Simulation summary

Au2ZrMg (space group P63/mmc)
functional: PBEsol
ΔEf: -0.58 eV atom⁻¹